Calculated properties

H-terminated Ge(100)-(2×1), one H per surface dimer atom, reaction Ge-H* + HfCl4 → Ge-Cl* + HfHCl3, 1.28 nm² cell, gas at 10 Pa; transition-state theory on r²SCAN+rVV10 (remark: this method missed its lab check on sticking probabilities); log10 of the net turnover frequency in s⁻¹ at 150 °C, neglecting competing reactions -10.6; log10 of the net turnover frequency in s⁻¹ at 250 °C, neglecting competing reactions -7.9; log10 of the net turnover frequency in s⁻¹ at 350 °C, neglecting competing reactions -6.4; log10 of the net turnover frequency in s⁻¹ at 450 °C, neglecting competing reactions -5.4
clean TiN(100), reaction [C4H9S]* + Ru(EtCp)(NC4H4) → EtCp* + [C4H9S]Ru(NC4H4) (Ru(EtCp)(NC4H4) = (ethylcyclopentadienyl)(pyrrolyl)ruthenium) at a full inhibitor layer of butanethiol (bound by BuSH → C4H9S* + ½ H2; 5.6 per nm²), less one molecule per cell,, 1.78 nm² cell, gas at 10 Pa; transition-state theory on optB88-vdW//r²SCAN+rVV10 (remark: not checked against measurements; from a constrained structure, not a true saddle; its electronic state is in doubt; the reference layer relaxed to a lower form; with estimated vibrations); lg(k/s⁻¹) for the reaction starting from the adsorbed state, 250 °C -29.7
hydroxylated w-ZnO(0001) with 5.6 bridging OH nm⁻², reaction Ru(tmm)(CO)3 → Ru(tmm)(CO)2* + CO (Ru(tmm)(CO)3 = tricarbonyl(trimethylenemethane)ruthenium) at a full inhibitor layer of (dimethylamino)trimethylsilane (bound by SiMe3(NMe2) + H* → SiC3H9* + C2H7N; 2.8 per nm²), 1.44 nm² cell, gas at 10 Pa; transition-state theory on HSE06-D3(BJ)//r²SCAN+rVV10 (remark: not checked against measurements; a structure isn't fully relaxed; from a constrained structure, not a true saddle; the final products' energy is unknown; the polar slab has an unscreened field; with estimated vibrations); log10 of the net turnover frequency in s⁻¹ at 150 °C, neglecting competing reactions -37.0; log10 of the net turnover frequency in s⁻¹ at 250 °C, neglecting competing reactions -30.1; log10 of the net turnover frequency in s⁻¹ at 350 °C, neglecting competing reactions -25.5
4H-SiC(0001) with 1 ML of H (one atop each surface Si), reaction Si-H* + MoCl5 → Si-Cl* + MoHCl4, 0.98 nm² cell; r²SCAN+rVV10 (remark: on the hexagonally stacked one of this polytype's two terraces); Bader charge of the reacting Si atom at the transition state 2.70 e; Bader charge of the reacting H atom at the transition state -0.46 e; Bader charge of the reacting Mo atom at the transition state 2.04 e; Bader charge of the reacting Cl atom at the transition state -0.54 e
clean (111) surface of copper, HfCl4 adsorbed on a full inhibitor layer of diethyl disulfide (bound by Et2S2 → 2 C2H5S*; 2.7 per nm²), 1.48 nm² cell; transition-state theory on optB88-vdW//r²SCAN+rVV10 (remark: not checked against measurements; with estimated vibrations); Arrhenius activation energy for molecular desorption (250 °C) 0.53 eV; log10 of the molecular desorption rate constant in s⁻¹ at 150 °C 10.5; log10 of the molecular desorption rate constant in s⁻¹ at 250 °C 11.7; log10 of the molecular desorption rate constant in s⁻¹ at 350 °C 12.5
AlN(0001), with NH2 on three in four of the top Al atoms and NH3 on the rest, carrying the product of N-H* + MoO2(acac)2 → N-MoO(OH)(acac)2*, reaction MoO(OH)(acac)2* + H2 → (MoO(OH)(acac)2·H2)* (with its H-H bond parted), 1.00 nm² cell; r²SCAN+rVV10 (remark: its electronic state is in doubt; the path was followed in a higher electronic state; the polar slab has an unscreened field; the precursor's own reaction is doubtful; the reference surface relaxed to a lower form); length of the new H-O bond in the product (shorter of two) 0.97 Å; length of the new H-O bond in the product (longer of two) 0.97 Å
amorphous HfO2 with 6.7 F per nm², MoCl5 adsorbed, 1.19 nm² cell; r²SCAN+rVV10 (remark: one patch of a glass that a learned potential made; the slab has a lower form); nearest-neighbor distance from the molecule's Mo to surface F 2.06 Å; nearest-neighbor distance from the molecule's Cl to surface Hf 2.75 Å; percentage elongation of the most stretched Mo-Cl bond of the adsorbate 8 %; Bader charge of the adsorbate -0.01 e
wurtzite-structure (B4) CoO(0001) with 5.7 bridging OH per nm², standing in for the native oxide of cobalt, reaction Mo(C6H6)2 → C12H11Mo* + H* (by C-H scission), 1.40 nm² cell, gas at 10 Pa; transition-state theory on r²SCAN+rVV10 (remark: this method missed its lab check on sticking probabilities; a lower path may exist; a structure isn't fully relaxed; the product can fall back, so it assumes a further step that takes 1 s; with estimated vibrations); log10 of the net turnover frequency in s⁻¹ at 150 °C, neglecting competing reactions -21.7; log10 of the net turnover frequency in s⁻¹ at 250 °C, neglecting competing reactions -20.0; log10 of the net turnover frequency in s⁻¹ at 350 °C, neglecting competing reactions -18.8; log10 of the net turnover frequency in s⁻¹ at 450 °C, neglecting competing reactions -18.0
clean (111) surface of rhodium, reaction MoO2Cl2 → MoOCl2* + O* at a full inhibitor layer of butanethiol (bound by BuSH → C4H9S* + ½ H2; 7.0 per nm²), less one molecule per cell,, 0.99 nm² cell, gas at 10 Pa; transition-state theory on rev-vdW-DF2//r²SCAN+rVV10 (remark: not checked against measurements; an unconfirmed saddle; its electronic state is in doubt; r2SCAN+rVV10's magnetism here may be an artefact; the product can fall back, so it assumes a further step that takes 1 s; the reference layer relaxed to a lower form; with estimated vibrations); log10 of the net turnover frequency in s⁻¹ at 250 °C, neglecting competing reactions -23.5; log10 of the net turnover frequency in s⁻¹ at 400 °C, neglecting competing reactions -21.2; log10 of the net turnover frequency in s⁻¹ at 550 °C, neglecting competing reactions -19.7
bare cubic TaN(100), distorted, reaction Hf(NEtMe)4 → C12H31HfN4* + H* (by C-H scission, with the H going to the surface's N; Hf(NEtMe)4 = tetrakis(ethylmethylamido)hafnium), 1.54 nm² cell; rev-vdW-DF2//r²SCAN+rVV10 (remark: not checked against measurements; a structure isn't fully relaxed; its electronic state is in doubt; the ideal slab's distortion is peculiar to this cell); annealed-surface reaction energy, separated reactants to adsorbed products -3.55 eV
bare W(110), tetrakis(dimethylamido)hafnium adsorbed on a full inhibitor layer of (dimethylamino)dimethyl(3,3,3-trifluoropropyl)silane (bound by SiMe2(C2H4CF3)(NMe2) → SiC6H13NF3* + CH3*; 1.3 per nm²), less one molecule per cell,, 1.48 nm² cell; transition-state theory on r²SCAN+rVV10 (remark: not checked against measurements; with estimated vibrations); Arrhenius activation energy for molecular desorption (250 °C) 3.02 eV; log10 A (s⁻¹), molecular desorption, 250 °C 23.7; log10 of the molecular desorption rate constant in s⁻¹ at 150 °C -12.3; log10 of the molecular desorption rate constant in s⁻¹ at 250 °C -5.4; log10 of the molecular desorption rate constant in s⁻¹ at 350 °C -0.7
clean (0001) surface of ruthenium, reaction Hf(NMe2)4 → Hf(NMe2)3* + NMe2* (Hf(NMe2)4 = tetrakis(dimethylamido)hafnium) at a full inhibitor layer of (dimethylamino)dimethyl(octyl)silane (bound by SiMe2(nOct)(NMe2) → SiC12H28N* + ½ H2; 1.9 per nm²), less one molecule per cell,, 1.57 nm² cell, gas at 10 Pa; transition-state theory on r²SCAN+rVV10 (remark: not checked against measurements; the reference layer relaxed to a lower form; with estimated vibrations); base-10 logarithm of the Arrhenius A factor for reaction from the adsorbed precursor state in s⁻¹ at 250 °C 8.6; lg(k/s⁻¹) for the reaction starting from the adsorbed state, 250 °C -5.1
Si(100)-(2×1), with one H on each dimer atom, carrying the product of Mo(cht)(CO)3 → Mo(cht)(CO)2* + CO, H2 adsorbed, 1.18 nm² cell; r²SCAN+rVV10 (remark: not checked against measurements); ΔE_ads for the molecularly adsorbed state (negative = stable) -0.06 eV
clean (110) surface of molybdenum, MoF6 adsorbed on a full inhibitor layer of bis(dimethylamino)dimethylsilane (bound by SiMe2(NMe2)2 → SiC6H17N2* + ½ H2; 2.0 per nm²), less one molecule per cell,, 1.54 nm² cell; rev-vdW-DF2//r²SCAN+rVV10 (remark: not checked against measurements); ΔE_ads for the molecularly adsorbed state (negative = stable) -4.27 eV
amorphous Al2O3 with 7.2 OH per nm², reaction O-[C6H12BO2]* + MoO2Cl2 → O-MoO2Cl* + [C6H12BO2]Cl at a full inhibitor layer of pinacolborane (bound by HBpin + H* → BC6H12O2* + H2; 2.7 per nm²), 1.11 nm² cell, gas at 10 Pa; transition-state theory on HSE06-D3(BJ)//r²SCAN+rVV10 (remark: not checked against measurements; an unconfirmed saddle; one patch of a glass that a learned potential made; the slab has a lower form; with estimated vibrations); Arrhenius activation energy referenced to the adsorbed state at 400 °C 0.87 eV; lg(k/s⁻¹) for the reaction starting from the adsorbed state, 400 °C 5.0; log10 of the back-reaction rate constant in s⁻¹ at 400 °C 10.7; decadic logarithm of the reaction probability per incident molecule at 400 °C -7.1
non-crystalline Ta2O5 with 4.7 surface OH groups per square nanometer, H2 adsorbed on a full inhibitor layer of ethanol (bound by EtOH + OH* → C2H5O* + H2O; 4.7 per nm²), 1.27 nm² cell, gas at 10 Pa; transition-state theory on r²SCAN+rVV10 (remark: this method missed its lab check on layers' densities and losses; one patch of a glass that a learned potential made; the slab has a lower form); log10 of the fractional coverage of physisorbed or chemisorbed intact molecules in equilibrium with the gas at 250 °C, not counting reactions -7.6